Calculated properties

R-3 NaBiO3(0001) on P63/mmc WSe2(0001) by r2SCAN+rVV10 -> work of separation 0.340 J/m², shortest distance across 3.10 Å, interface dipole -0.352 eV
Im-3m Na(100) on Pm-3m VIr3(110), fit 4 by r2SCAN+rVV10 -> work of separation 1.94 J/m², shortest distance across 2.87 Å, contact potential -2.05 eV
HfTe3(001) [P2_1/m]/PdTe(10-10) [P6_3/mmc] interface by r2SCAN+rVV10 -> work of separation 0.351 J/m², shortest distance across 3.21 Å, contact potential 0.0652 eV
Sn(100) [I4_1/amd]/ThIr5(11-21) [P6/mmm] interface by r2SCAN+rVV10 -> work of separation 3.07 J/m², shortest distance across 2.58 Å, contact potential -0.439 eV
AlInAs2(112) [P-4m2] [zincblende (110)]/HgCdTe2(100) [P-4m2] [zincblende (110)] interface by r2SCAN+rVV10 -> work of separation 0.512 J/m², shortest distance across 2.52 Å, interface dipole 0.0703 eV
Fd-3m ZnAl2O4(100) on Pm-3m PbTiO3(100) by r2SCAN+rVV10 -> work of separation 2.30 J/m², shortest distance across 1.87 Å, interface dipole 1.49 eV
SiC(110) [F-43m]/ZrCoBi(110) [F-43m] interface by r2SCAN+rVV10 -> work of separation 3.01 J/m², shortest distance across 2.01 Å, interface dipole 1.39 eV
C(0001) [P6_3/mmc]/AlF3(0001) [R-3c] interface by r2SCAN+rVV10 (remark: this method failed a lab check: work of separation) -> work of separation 0.174 J/m²
Zr(10-10) [P6_3/mmc]/Fe2B(101) [I4/mcm] interface by r2SCAN+rVV10 -> work of separation 4.28 J/m², shortest distance across 2.40 Å, contact potential -0.377 eV
LaGa2(0001) [P6/mmm]/GaSe(0001) [P6_3/mmc] interface by r2SCAN+rVV10 (remark: this method failed a lab check: work of separation) -> work of separation 1.31 J/m²
SnO(001) [P4/nmm]/ZnGeP2(100) [I-42d] interface by r2SCAN+rVV10 -> work of separation 0.517 J/m², shortest distance across 2.66 Å, interface dipole -0.460 eV
Pb(001)/MoC(10−10) interface by r2SCAN+rVV10 -> work of separation 1.54 J/m², work of adhesion (at most twice the metal's surface energy) 0.933 J/m², contact angle 0 degrees, spacing 2.18 Å
CoPt(101) [P4/mmm]/CaMg2Bi2(0001) [P-3m1] interface by r2SCAN+rVV10 (remark: this method failed a lab check: work of separation) -> work of separation 1.84 J/m²
GeO2(100) [P4_2/mnm]/SrNb2O6(101) [P2_1/c] interface by r2SCAN+rVV10 -> work of separation 0.912 J/m², shortest distance across 1.87 Å, interface dipole 1.37 eV
Tl(0001)/TaN-terminated Ta2N(11−21) interface by r2SCAN+rVV10 -> work of separation 1.71 J/m², work of adhesion (at most twice the metal's surface energy) 0.938 J/m², contact angle 0 degrees, spacing 2.48 Å
Ag(111) [Fm-3m]/Ga2Te5(121) [I4/m] interface, coincidence cell 2 by r2SCAN+rVV10 (remark: this method failed a lab check: work of separation) -> work of separation 1.09 J/m²
La(100) [Fm-3m]/Rh(100) [Fm-3m] interface by r2SCAN+rVV10 -> work of separation 4.17 J/m², shortest distance across 2.60 Å, contact potential -2.41 eV
Li(111) [Im-3m]/Mo5Ge3(110) [I4/mcm] interface, coincidence cell 4 by r2SCAN+rVV10 -> work of separation 2.37 J/m², shortest distance across 2.42 Å, contact potential -1.93 eV
Sc3InN(100) [Pm-3m]/PtGeSe(010) [Pca2_1] interface by r2SCAN+rVV10 (remark: this method failed a lab check: work of separation) -> work of separation 2.52 J/m²
I4/m Ba2CaWO6(112) on Fm-3m HfO2(110), fit 2 by r2SCAN+rVV10 -> work of separation 2.42 J/m², shortest distance across 1.86 Å, interface dipole 0.120 eV
Fm-3m Pt(110) on P2/c GdTaO4(001) by r2SCAN+rVV10 (remark: this method failed a lab check: work of separation) -> work of separation 1.43 J/m²
Au(111) [Fm-3m]/SiC(110) [F-43m] interface by r2SCAN+rVV10 (remark: this method failed a lab check: work of separation) -> work of separation 2.25 J/m²
Pr2O3(110) [Ia-3]/CaSnO3(10-14) [R-3] interface by r2SCAN+rVV10 -> work of separation 1.67 J/m², shortest distance across 2.05 Å, interface dipole -1.68 eV
KMgF3(110) [Pm-3m]/YInO3(11-20) [P6_3cm] interface by r2SCAN+rVV10 -> work of separation 0.651 J/m², shortest distance across 2.14 Å, interface dipole -0.104 eV
P63/mmc MoTe2(0001) on Pa-3 SrN2O6(111) by r2SCAN+rVV10 -> work of separation 0.197 J/m², shortest distance across 3.30 Å, interface dipole -0.164 eV
NiAs(10-11) [P6_3/mmc]/Ni3S2(10-11) [R32] interface, coincidence cell 3 by r2SCAN+rVV10 -> work of separation 1.74 J/m², shortest distance across 2.18 Å, contact potential 0.0110 eV
R3m MoS2(0001) on F-43m GaAs(111)B, fit 2 by r2SCAN+rVV10 -> work of separation 0.376 J/m², shortest distance across 2.46 Å, interface dipole -0.160 eV
ScAs(100) [Fm-3m]/Al(100) [Fm-3m] interface by r2SCAN+rVV10 -> work of separation 1.16 J/m², shortest distance across 2.53 Å, contact potential 0.0749 eV
YP(100) [Fm-3m]/HoS(100) [Fm-3m] interface by r2SCAN+rVV10 -> work of separation 2.06 J/m², shortest distance across 2.76 Å, contact potential 1.63 eV
AgAlSe2(101) [I-42d]/Sb2Se3(100) [Pnma] interface by r2SCAN+rVV10 -> work of separation 0.271 J/m², shortest distance across 2.74 Å, interface dipole 0.613 eV
SrTl(100) [Pm-3m]/PtO2(110) [Pnnm] interface by r2SCAN+rVV10 (remark: this method failed a lab check: work of separation) -> work of separation 3.87 J/m²
Au(111)/corundum-structured Al2O3(11−20) interface by r2SCAN+rVV10 (remark: this method failed a lab check: a work of adhesion's change between two substrates) -> work of separation 0.670 J/m², work of adhesion (at most twice the metal's surface energy) 0.669 J/m², contact angle 117 degrees; vs experimental value: Au on Al2O3: work of adhesion = 0.53 J/m² (polycrystal, sintered at 1000 C in air)